Calculated properties

compound & symmetry & system & theory & surface energy [J/m²] \\
\hline
SnPdMg(331) & #216 & - & r2SCAN meta-GGA & 1.00 \\
Fe13Co3 & Pm-3m & (111) surface & r2SCAN meta-GGA & 2.84 \\
hatchite (PbAgTlAs$_2$S$_5$) & - & (110) facet & r2SCAN meta-GGA & 0.22 \\
Ni$_4$Ge$_3$Si(103) & #11 & spin polarisation off & r2SCAN meta-GGA & 1.66 \\
Ge$_2$TeSe(10-14) & #166 & - & r²SCAN+rVV10 & 0.32 \\
TiZr$_2$N(10-10) & #194 & - & r2SCAN meta-GGA & 1.66 \\
Fe$_4$YSi$_2$(110) & #58 & - & r2SCAN meta-GGA & 1.87 \\
Hf$_4$O(010) & #64 & - & r2SCAN meta-GGA & 1.94 \\